First-principles data

PBE run on Bi4Te3Se3, 2D sheet, in-plane εxx = εyy = +1.5% finished: mean distance to the nearest neighbour = 2.991 Å, height between the outermost atoms = 7.329 Å, shortest distance from Se to its first shell of neighbours = 2.882 Å, longest distance from Se to its first shell of neighbours = 3.166 Å